compound & space group & system & functional & result \\
\hline
W3Ag & Cmmm & (010) surface, 6.6 Å film & r²SCAN+rVV10 & density of states within about 0.2 eV of the Fermi level 0.822 states/eV per atom \\
WMoTe$_{4}$ & Cm, no. 8 & 2D form, 2L & PBE+D3(BJ) & calculated smallest direct gap 1.042 eV \\
RuRhAl$_{2}$(110) slab & P4/mmm, no. 123 & film 6.3 angstroms in thickness & PBEsol & density of states within about 0.2 eV of the Fermi level 0.792 states/eV per atom \\
Y$_{3}$Hf$_{3}$CoHg$_{2}$ & Amm2, no. 38 & neutral Co-on-Hg antisite defect (Co$_{\mathrm{Hg}}$), 27-atom supercell & PBE & density of states within about 0.4 eV of the Fermi level 1.135 states/eV per atom \\
HfSeS & Cm, no. 8 & 2D form, number of layers: 1 & r²SCAN+D3(BJ) & calculated smallest direct gap 1.962 eV \\
GaAlSb2 & P3m1 & neutral Al-on-Ga antisite, 36-atom cell, from the pure elements & PET-MAD-S 1.6 (machine-learned potential) & formation energy -0.06 eV \\
ThCu$_{2}$H$_{2}$ & P6/mmm, no. 191 & neutral vacancy on the Th sublattice (V$_{\mathrm{Th}}$), 30-atom supercell & PBEsol & density of states within about 0.4 eV of the Fermi level 0.427 states/eV per atom \\
CrOCl & Pmmn, no. 59 & 2D form, 2L & PBE & net magnetic moment 1.00 μB per atom \\